Sn3S3Se2Te (Cm)
functional: HSE06+D3
calculated band gap: 0.7 eV

BaSr2Zn (P4mm), neutral Ba on the Sr site (BaSr) (12-fold site), 32-atom cell, from the pure elements
functional: MACE-MPA-0 (machine-learned potential)
defect formation energy: 0.0 eV

Mg2GaGe (P21/m), (010) slab, 7.9 Å film
functional: r2SCAN
calculated band gap: 0.0 eV

Y4SeS7 (P1)
functional: r2SCAN
mean electron mass: 0.44 m_e

La2SnI2 (P-3m1), sheet, 3 layers
functional: HSEsol
ionization energy: 4.7 eV

BiSb2Te4 (R-3m), sheet, 2 layers
functional: LDA
work function: 4.6 eV

Mg6CdZnO8 (C2/m), neutral O vacancy (VO) (site 3 of 4), 32-atom cell, from the pure elements
functional: PBEsol
defect formation energy: 4.3 eV

Y4Ir7Ge6 (Im-3m), neutral Ir on the Y site (IrY), 34-atom cell
functional: PBEsol
density of states within about 0.4 eV of the Fermi level: 0.457 states/eV per atom

Ti4WAl2C3 (R3m), neutral Ti vacancy (site 1 of 4), 40-atom cell
functional: r2SCAN
mean outward shift of the defect site's first shell of neighbours: 0.048 Å
largest shift of a host atom: 0.089 Å

TaNb2W8 (C2/m), (100) surface, 7.8 Å film
functional: r2SCAN
density of states within about 0.2 eV of the Fermi level: 0.887 states/eV per atom

BaMn3As3 (P63/m)
functional: HSE06
density of states within about 0.4 eV of the Fermi level: 0.446 states/eV per atom
spin polarisation near the Fermi level: -14.99 %
largest spin moment on one atom: 3.364 μB

MoP (P3m1), In incorporated on the Mo sublattice (InMo), 1 in 18
functional: r2SCAN+rVV10
density of states within about 0.4 eV of the Fermi level: 0.368 states/eV per atom

La2Ir2Pt2P3 (I-4m2), (100) slab, 6.1 Å film
functional: r2SCAN+SOC
remark: doubtful: it includes the strain energy of another functional's geometry
surface energy: 1.6 J/m2

BaPd6Ge4 (P-6m2), In incorporated on the Ge sublattice (InGe) (9-fold site), 1 in 12
functional: r2SCAN+SOC
density of states within about 0.4 eV of the Fermi level: 0.394 states/eV per atom

PdSnSe4 (P2/m)
functional: r2SCAN+D3(BJ)
density of states within about 0.2 eV of the Fermi level: 0.126 states/eV per atom

Y3Co2Zn (P4/mmm)
functional: PET-OMat-S (machine-learned potential)
volume: 20 Å³/atom